Simulation summary

## Cr2La2CSi2 (I4/mmm, No. 139)
PBEsol+DMFT results
largest lasting moment of a d shell in the paramagnet: 0.529 μB
largest instantaneous moment of a d shell: 1.966 μB
mass enhancement of the quasiparticles: 1.339

## Ba2SnBi2 (P4/mbm)
HSE results
remark: doubtful: it includes the strain energy of another functional's geometry
formation energy: -0.77 eV/atom

## PtCoFe (I4mm, No. 107), (1 1 0) face, 7.6 Å thick layer
HSEsol results
magnetic moment: 1.91 μB/atom

## BiGaO3 (Pmc21), (010) surface, 5.9 Å film
DFT-LDA results
electron affinity: 4.10 eV

## Na3InCl6 (R3), Mg substituting for Na (site 3 of 3), 1 in 9
DFT-LDA results
net spin moment of the cell: 0.904 μB
largest spin moment on one atom: 0.240 μB

## Ga4Zn3Ca2Si (C222, No. 21), Sn(Ga) (site 3 of 3), 1 out of 12
AM05 results
density of states within about 0.4 eV of the Fermi level: 0.271 states/eV per atom

## Ni3Sb (Pm-3m, No. 221)
SG4 results
density of states within about 0.4 eV of the Fermi level: 0.773 states/eV per atom

## PdAuIn4 (P4/mmm), neutral Au-on-Pd antisite, 24-atom cell
HSE results
density of states within about 0.4 eV of the Fermi level: 0.308 states/eV per atom

## AlGa2In3Sb6 (P2, No. 3), neutral O(i), relative to the pure elements, supercell of 24 atoms
WC results
remark: doubtful: it includes the strain energy of another functional's geometry
formation energy: -1.95 eV

## Al2MgO4 (Cmcm, No. 63), Ni(Al), 1 out of 20
r2SCAN+rVV10 results
substitution energy: 5.71 eV

## Mg3BN3 (P4/mmm, No. 123), Na(Mg) (5-fold site), 1 out of 24
PBEsol+U results
remark: doubtful
net spin moment of the cell: 0.001 μB
largest spin moment on one atom: 0.000 μB

## Pt3Y2MgGe4 (P-4m2, No. 115)
DFT-LDA results
density of states within about 0.4 eV of the Fermi level: 0.349 states/eV per atom